With DD-RSH-CAM, we obtain for interstitial Mo in Al2SbAs in P-4m2 (an ordered alloy) a distance between Mo and its nearest neighbor Al in the +2 charge state of 2.71 Å, a distance between Mo and its nearest neighbor Al in the +1 charge state of 2.64 Å and a distance between Mo and its nearest neighbor Al in the 0 charge state of 2.63 Å. With RPBE//rev-vdW-DF2, we obtain for the reaction Hf(NH)Br* → HfBr* + NH* on Hf/N-terminated HfN(100) (remark: this method puts whole depositions too far uphill) a ΔE of reaction with adsorbates at infinite separation of 2.15 eV. Calculations on a free-standing TiO2(110) thin film (rutile, P42/mnm, 6 cation layers) (2×1, no adsorbates, 1 La_Ti + 1 F_O / 38 Å², dopants in the outermost cation layer) with one-shot HSE06 on r²SCAN+rVV10 orbitals and geometries (remark: the same calculation in r2SCAN+rVV10 missed its lab check) yield a relative energy of La at this site vs. the film center (negative if more stable here) of -1.513 eV per La. With HISS + transition-state theory with r²SCAN prefactors, we obtain for H interstitial in an amorphous In-Si mixed oxide (In:Si = 5:1 by moles of metal) (155-atom supercell, sample 6) (remark: a learned potential made the glass; the activation energy is too high, to judge by measurements on In-Ga-Zn oxides) an E_a(D) of the defect (q = +1, 100–400 °C) of 1.63 eV and a log₁₀(D₀ / cm² s⁻¹) for charge state +1, 100–400 °C of -2.0. With LDA, we obtain for titanium-doped Hf0.75Zr0.25O2 in the polar Pca2_1 phase, Ti on 6.25% of cation sites (zero stress, single Hf23Zr7Ti2O64 SQS, lowest-energy unconstrained switching path found, 32 f.u. reversed) (remark: not checked against measurements) a polarization reversal barrier of 54.9 meV per formula unit. Calculations on a cadmium dopant on a hafnium site (CdHf) in monoclinic HfO2 (charge -1, spin 1/2, about C1 symmetry, nucleus: Hf with 7 O at 2.04 to 2.25 Å, 2.13 Å from the atom with the most spin) with HSE06 (remark: this charge is never the stable one) yield a net unpaired spin inside the atomic Voronoi polyhedron of -0.008 electrons, a p contribution to the site's PAW-sphere spin magnetisation of -0.001 electrons and a d-orbital spin population in the atom's PAW sphere of -0.009 electrons. Calculations on wurtzite-structure AlN containing 8.33 at.% magnesium and 8.33 at.% silicon relative to total cations ((0001) film, equibiaxial strain +1%, one SQS realization (Al40Mg4Si4N48), lowest unconstrained path found for polarization switching in 48 f.u.) with r²SCAN+rVV10 yield a transition-state volume per cation of 21.44 Å³, a transition-state c/a ratio of 1.599 and a calculated E_g (at the transition state) of 3.70 eV. With r²SCAN on HSE06 geometries, we obtain for a technetium dopant on a silicon site (TcSi) in 4H-SiC (4H, quasi-cubic Si site, q = 0, S = 1/2, approx. C1 symmetry) a net unpaired spin on all carbon atoms combined of 0.09 electrons, a net unpaired spin on all silicon atoms combined of 0.12 electrons and a net unpaired spin on all technetium atoms combined of 0.80 electrons. Calculations on the band of the O-C stretch of CH3 bonded to O (the higher in wavenumber of 2 such; one mode per cell) at the reacting site after the step O-Hf(OMe)3* → O-HfH(OMe)2* + H2C=O (earlier: Hf(OMe)4 monomer binds at O-H and loses OMe as MeOH) on low-cristobalite SiO2(101) (single-silanol coverage: 4.9 nm⁻²) (cell covering 1.6 square nanometres) with rev-vdW-DF2 (remark: such values missed their lab check in r2SCAN+rVV10; the product may have lower forms) yield a wave number (harmonic) of 1081 cm-1. Calculations on Cl trapped at a vacancy in W in Pm-3n (the lowest of the inequivalent W sites, Cl next to 8 W, including the vacancy's formation, Cl taken from Cl2 gas) with PBEsol on rescaled r²SCAN geometries (remark: not checked against measurements) yield a heat of solution without zero-point correction of 4.00 eV and a solution energy including r2SCAN zero-point energy of 4.03 eV. Calculations on Lu2Ni2In in No. 65 (a < b setting) with r2SCAN (remark: not checked against measurements) yield a PDOS_Lu-s(E_F)/ΣPDOS(E_F) of 5 %, a Lu p contribution to the projected density of states at the Fermi level of 2 %, a Lu d-orbital share of the PDOS at E_F of 35 %, a PDOS_Ni-s(E_F)/ΣPDOS(E_F) of 3 %, a Ni p contribution to the projected density of states at the Fermi level of 3 % and a Ni d-orbital share of the PDOS at E_F of 32 %. Calculations on the reaction Zn(CH3)2(g) + H* → ZnCH3* + CH4(g) (exchange with a surface group; the molecule's C atom bonds to the surface group's H atom, and the rest of the molecule stays on the surface) at a surface P atom on H-covered InP(001)-2×2 (one H on each dimer, 1.39 nm² cell) with transition-state theory on HSE06-D3(BJ)//r²SCAN+rVV10 (remark: not checked against measurements) yield a common logarithm of the barrier-crossing frequency per free site, in s⁻¹, from the gas at 1 Torr and 400 °C of -0.5, a common logarithm of the barrier-crossing frequency per free site, in s⁻¹, from the gas at 1 Torr and 550 °C of 0.0, a common logarithm of the barrier-crossing frequency per free site, in s⁻¹, from the gas at 1 Torr and 700 °C of 0.4, a log10 k_ads→TS (k in s⁻¹) at 400 °C of 5.4, a log10 k_ads→TS (k in s⁻¹) at 550 °C of 6.7 and a log10 k_ads→TS (k in s⁻¹) at 700 °C of 7.6. With r²SCAN with a full core hole, we obtain for an O atom (neighbours Ga at 1.92 Å (which has 5 O), Zn at 1.93 Å (4 O), Zn at 1.95 Å (4 O), Zn at 2.39 Å (5 O)) in amorphous ternary oxide containing gallium and zinc in a mole ratio of 1 to 2 (no defects, quench #1, broadening = 1 eV, energy calibrated to expt. ZnO peak) (remark: such values missed their lab check; a learned potential made the glass) an O K-edge absorption onset at a cross section of 0.25 Mb of 532.40 eV, an O K-edge XAS centroid (528–548 eV) of 538.69 eV, an energy of the 1st of 2 peaks in the oxygen K-edge X-ray absorption spectrum of 534.1 eV and an energy position of oxygen K-edge XANES peak 2 of 2 of 545.5 eV. Calculations on an O atom (bonded to 1 Ga and 2 Zn; 3.42 Å from the defect) at an O vacancy holding two H (charge +2; as one H on metal and a hydroxyl; the missing O was bonded to 2 Ga and 1 Zn; nearest metals Zn at 1.7 Å, Ga at 1.8 Å, Ga at 3.0 Å, Ga at 3.1 Å and Ga at 3.6 Å) in amorphous ternary oxide containing gallium and zinc in a mole ratio of 1 to 1 with r2SCAN (remark: not checked against measurements; a learned potential made the glass; includes a lasting rearrangement of the glass; without the cell's charged background, about 0.2 eV higher per unit of positive charge; with the core hole its sign may differ) yield an initial-state O 1s binding energy relative to the average for oxygen in the defect-free film of -0.47 eV and an initial-state O 1s core-level binding energy shift relative to the same atom in the defect-free structure of 0.03 eV. With PBEsol, we obtain for the band of the bend of OH bonded to two Al (the 2nd highest in wavenumber of 4 such; one mode per cell) at the reacting site after the step O-SiMe3* + ZnEt2 → O-ZnEt* + SiMe3Et (earlier: SiMe3(NMe2) binds at O-H and loses NMe2 as HNMe2) on hydroxylated α-Al2O3(0001), with 15.3 bridging OH per nm² (1.4 nm² cell) (remark: not checked against measurements; another conformer than in r2SCAN+rVV10; the product may have lower forms; rough, from few k-points) a sum of the two in-plane components of the infrared intensity per cell of 480 km/mol. Calculations on the band of the wag of CH2 bonded to C and Ir (mixed with the rock of CH3 bonded to C; 2 modes per cell) at the reacting site after the step ZnEt* → Zn* + Et* (earlier: ZnEt2 dissociates at its bond to Et) on Ir(111) with no preadsorbed species (cell covering 1.0 square nanometres) with PBEsol (remark: such values missed their lab check in r2SCAN+rVV10; the product may have lower forms) yield an intensity-weighted average harmonic wavenumber of 1100 cm-1.